Computed values

a lone rhodium adatom at a B step on Rh(111) whose edge has silver in every second site was studied in transition-state theory on RPBE with PBEsol's prefactor (remark: the same calculation in r2SCAN+rVV10 missed its lab check on barriers; the adatom is metastable, as it's lower once it enters or rearranges the surface; the added element's arrangement is assumed), where its step-down hop rate per path at 25 °C equals 7.2e-09 s⁻¹, its step-down hop rate per path at 100 °C equals 0.00010 s⁻¹, its step-down hop rate per path at 250 °C equals 5.2 s⁻¹ and its step-down hop rate per path at 400 °C equals 2200 s⁻¹. Within transition-state theory on r2SCAN+rVV10, a single Ta adatom at a close-packed step of Mo(110) (remark: this method missed its lab check on barriers; the slab's magnetism may be an artefact) is found to have a step-down hop rate per path at 25 °C of 4.4e-18 s⁻¹, a step-down hop rate per path at 100 °C of 4e-12 s⁻¹, a step-down hop rate per path at 250 °C of 2.5e-05 s⁻¹ and a step-down hop rate per path at 400 °C of 0.14 s⁻¹. Within transition-state theory on r2SCAN+rVV10 with PBEsol's prefactor, a single Cu adatom at a close-packed Cu(100) step with Ti occupying half of the edge sites in alternation (remark: this method missed its lab check on barriers; the added element's arrangement is assumed) is found to have a step-down hop rate per path at 25 °C of 11 s⁻¹, a step-down hop rate per path at 100 °C of 2300 s⁻¹, a step-down hop rate per path at 250 °C of 1.1e+06 s⁻¹ and a step-down hop rate per path at 400 °C of 3.2e+07 s⁻¹. a single Ru adatom at a B step (with a triangular microfacet), with Mg in every third site of its edge, of Ru(0001) was studied in transition-state theory on PBEsol (remark: the same calculation in r2SCAN+rVV10 missed its lab check on barriers; the adatom is metastable, as it's lower once it enters or rearranges the surface; functionals disagree on its spin; the added element's arrangement is assumed), where its step-down hop rate per path at 25 °C equals 0.00013 s⁻¹, its step-down hop rate per path at 100 °C equals 0.25 s⁻¹, its step-down hop rate per path at 250 °C equals 1400 s⁻¹ and its step-down hop rate per path at 400 °C equals 170000 s⁻¹. a lone iridium adatom at a B step on Ir(111) whose edge has copper in every second site was studied in transition-state theory on RPBE with r2SCAN+rVV10's prefactor (remark: the same calculation in r2SCAN+rVV10 missed its lab check on barriers; the adatom is metastable, as it's lower once it enters or rearranges the surface; the added element's arrangement is assumed), where its step-down hop rate per path at 25 °C equals 3e-09 s⁻¹, its step-down hop rate per path at 100 °C equals 4.7e-05 s⁻¹, its step-down hop rate per path at 250 °C equals 2.9 s⁻¹ and its step-down hop rate per path at 400 °C equals 1300 s⁻¹. a single Cu adatom at a B step (with a triangular microfacet) of fcc Co(111) was studied in transition-state theory on r2SCAN+rVV10 with RPBE's prefactor (remark: this method missed its lab check on barriers), where its step-down hop rate per path at 25 °C equals 3100 s⁻¹, its step-down hop rate per path at 100 °C equals 170000 s⁻¹, its step-down hop rate per path at 250 °C equals 1.8e+07 s⁻¹ and its step-down hop rate per path at 400 °C equals 2.3e+08 s⁻¹. Within transition-state theory on RPBE with r2SCAN+rVV10's prefactor, Al/Al(111), single adatom at an A-type step (remark: the same calculation in r2SCAN+rVV10 missed its lab check on barriers) is found to have a step-down hop rate per path at 25 °C of 2.6e+06 s⁻¹, a step-down hop rate per path at 100 °C of 4.6e+07 s⁻¹, a step-down hop rate per path at 250 °C of 1.2e+09 s⁻¹ and a step-down hop rate per path at 400 °C of 7.7e+09 s⁻¹. Re/Re(0001), single adatom at an A-type step was studied in transition-state theory on PBEsol with r2SCAN+rVV10's prefactor (remark: the same calculation in r2SCAN+rVV10 missed its lab check on barriers), where its step-down hop rate per path at 25 °C equals 9.6e-15 s⁻¹, its step-down hop rate per path at 100 °C equals 2.1e-09 s⁻¹, its step-down hop rate per path at 250 °C equals 0.0025 s⁻¹ and its step-down hop rate per path at 400 °C equals 6.0 s⁻¹. Within transition-state theory on r2SCAN+rVV10 with PBEsol's prefactor, a single W adatom at a square-microfacet (A-type) step on the Pt(111) surface (remark: this method missed its lab check on barriers; the adatom is metastable, as it's lower once it enters or rearranges the surface; the slab's magnetism may be an artefact) is found to have a step-down hop rate per path at 25 °C of 9e-09 s⁻¹, a step-down hop rate per path at 100 °C of 0.00013 s⁻¹, a step-down hop rate per path at 250 °C of 6.8 s⁻¹ and a step-down hop rate per path at 400 °C of 2900 s⁻¹. Within transition-state theory on PBEsol with r2SCAN+rVV10's prefactor, a single Ru adatom at a close-packed step of W(110) (remark: the same calculation in r2SCAN+rVV10 missed its lab check on barriers) is found to have a step-down hop rate per path at 25 °C of 1.2e-15 s⁻¹, a step-down hop rate per path at 100 °C of 3.5e-10 s⁻¹, a step-down hop rate per path at 250 °C of 0.00063 s⁻¹ and a step-down hop rate per path at 400 °C of 1.8 s⁻¹. Within transition-state theory on PBEsol, a single Cu adatom at a close-packed step of Ta(110) (remark: the same calculation in r2SCAN+rVV10 missed its lab check on barriers) is found to have a step-down hop rate per path at 25 °C of 23 s⁻¹, a step-down hop rate per path at 100 °C of 3500 s⁻¹, a step-down hop rate per path at 250 °C of 1.1e+06 s⁻¹ and a step-down hop rate per path at 400 °C of 2.6e+07 s⁻¹.